Within rev-vdW-DF2, cyclo[C(CH2CH3)(SiCl2)CHCHCHCH]* on Ni/Si-terminated NiSi(111) is found to have a shortest bond from adsorbate Si to surface Ni of 2.19 Å, a shortest bond from adsorbate Cl to surface Si of 2.31 Å, a shortest bond from adsorbate C to surface Si of 1.96 Å, a longest C-C bond length within the adsorbate of 1.58 Å, a C-Si bond length within the adsorbate of 1.93 Å and a longest Si-Cl bond length within the adsorbate of 2.38 Å.
SiI/δ-Ni2Si(100) (Ni-terminated, axes b < a < c) was studied in rev-vdW-DF2 (remark: a bond is so stretched that an adsorbate may be little more than its pieces), where its shortest bond from adsorbate Si to surface Ni equals 2.17 Å, its shortest bond from adsorbate Si to surface Si equals 2.70 Å and its shortest bond from adsorbate I to surface Ni equals 2.57 Å.